DFT (PBEsol) gives PdMg intermetallic (space group R-3m) (remark: doubtful) an average Fermi velocity of 8.741 10⁵ m/s.

revPBE gives ordered Si0.5Ge0.5 (space group P63/mmc) (remark: doubtful) an average Fermi velocity of 10.94 10⁵ m/s.

DFT-LDA predicts that Ru2PtNi (space group P3m1) (-0.5% biaxial strain in the (0001) plane) has an average Fermi velocity of 3.192 10⁵ m/s.

DFT-LDA predicts that nickeline (nickel arsenide) (+2.25% uniaxial strain along [11-20], other dimensions held) (remark: doubtful) has an average Fermi velocity of 5.190 10⁵ m/s.

PBE+SOC predicts that Sb (space group Im-3m) (remark: doubtful) has an average Fermi velocity of 13.71 10⁵ m/s and an energy difference ΔE with respect to the Pm-3m phase of 148.8 meV per atom.

DFT (r2SCAN) predicts that AuInSe2 (space group P3m1) (remark: doubtful) has an average Fermi velocity of 3.666 10⁵ m/s.

DFT (r2SCAN) gives Mg2CoAg intermetallic (space group P4/mmm) an average Fermi velocity of 5.082 10⁵ m/s.

optB88-vdW gives tantalum nitride (space group P63mc) (remark: doubtful) an average Fermi velocity of 2.802 10⁵ m/s.

DFT (PBEsol) gives NiCu intermetallic (space group Pm-3m) an average Fermi velocity of 2.166 10⁵ m/s, a maximum local spin moment of 0.197 μ_B and an energy difference ΔE with respect to the P4/nmm phase of 72.47 meV per atom.

DFT (PBE) predicts that ordered Rb0.5Li0.5Au (space group P4/mmm) (remark: doubtful) has an average Fermi velocity of 6.207 10⁵ m/s.

LAK gives PdAgCuSb (palladium silver copper antimonide) (space group P3m1) (remark: doubtful) an average Fermi velocity of 7.797 10⁵ m/s.

DFT (PBEsol) predicts that TaSi (space group P63/mmc) (remark: doubtful) has an average Fermi velocity of 3.875 10⁵ m/s.

DFT (PBEsol) gives Ti2RuFe intermetallic (space group P4/mmm) an average Fermi velocity of 3.635 10⁵ m/s.

AM05 gives CuAgO (copper silver oxide) (space group F-43m) an average Fermi velocity of 1.267 10⁵ m/s.

AM05 predicts that ordered ZnS0.5Se0.5 (space group P4/mmm) (remark: doubtful) has an average Fermi velocity of 4.125 10⁵ m/s.

revPBE gives BiAlPAs (space group Pmm2) an average Fermi velocity of 5.152 10⁵ m/s.

DFT (PBEsol) predicts that hexagonal close-packed lanthanum (+0.8% biaxial strain in the (0001) plane) (remark: doubtful) has an average Fermi velocity of 3.724 10⁵ m/s.

DFT-LDA predicts that AlBNSb (space group P3m1) (remark: doubtful) has an average Fermi velocity of 8.994 10⁵ m/s.

DFT (PBE) predicts that fcc Fe (space group Fm-3m) (remark: not the ground state) has an average Fermi velocity of 3.747 10⁵ m/s, a spin polarization P close to the Fermi level of 15.15 %, a Voigt–Reuss–Hill shear modulus of 142.2 GPa, an E_VRH of 349.9 GPa, a C44 of 187.1 GPa and a maximum local spin moment of 1.050 μ_B. Measurements on Fe (Fm-3m) find a Young's modulus of 120 GPa (austenite (fcc), 1185 K, dynamic technique), a C44 of 77 GPa (fcc, 1428 K) and an ordered moment of 0.7 μB (γ, for Fe, neutron diffraction). Measurements on Fe (Im-3m) find a shear modulus of 81.6 GPa (293 K, soft).

DFT (PBEsol) predicts that rock salt silver fluoride (space group Fm-3m) has an average Fermi velocity of 2.228 10⁵ m/s.

DFT (PBEsol) gives GdAu2 intermetallic (space group P6/mmm) (at 3 GPa) (remark: doubtful) an average Fermi velocity of 4.385 10⁵ m/s.

DFT (PBE) gives body-centered cubic silver an average Fermi velocity of 13.61 10⁵ m/s, a C11 of 81.89 GPa, a C12 of 90.73 GPa and a C44 of 52.11 GPa.

PBE+D3(BJ) predicts that TiSSe (space group R3m) has an average Fermi velocity of 1.918 10⁵ m/s.

DFT (PBEsol) gives Au2AgGe (space group P-6m2) an average Fermi velocity of 8.266 10⁵ m/s.